Simulation summary

## ZnInGaO₄ (R3m), Fe atom occupying an In lattice site (Fe_In), 1×10²⁰ neutral defects per cm³, each with 5 unpaired electrons, host modeled as ordered
r2SCAN + T-matrix and Boltzmann transport results
remark: this method missed its lab check; leaves out scattering by the defect's spin or reorientation; the real, disordered material conducts heat much less well
average mass-only phonon-defect scattering rate at 0.5 THz: 0.0040 ns⁻¹
average mass-only phonon-defect scattering rate at 1 THz: 0.059 ns⁻¹
average mass-only phonon-defect scattering rate at 1.5 THz: 0.31 ns⁻¹
average mass-only phonon-defect scattering rate at 2 THz: 0.76 ns⁻¹
average mass-only phonon-defect scattering rate at 3 THz: 11 ns⁻¹
average mass-only phonon-defect scattering rate at 4 THz: 15 ns⁻¹

## Te(tBu)2 adsorbed on α-cristobalite SiO2(101) with 4.9 single silanols per nm², molecular adsorption, coverage 0.61 nm⁻²
r2SCAN+rVV10 results
remark: this method missed its lab check
adsorption energy (negative if bound): -0.83 eV

## bare Ru(0001), S atom (in F3S; bonded to 3 F, and to 2 Ru of the surface) of reacted SF4 (split into F3S (on Ru) and F (on Ru)), coverage 0.99 per nm²
RPBE ΔSCF on r2SCAN+rVV10 geometries results
remark: its lab check passed, but had no case like this; other products may be lower
S 2p3/2 core-electron binding energy (CEBE) from E_F on a scale anchored to one measured line: 165.93 eV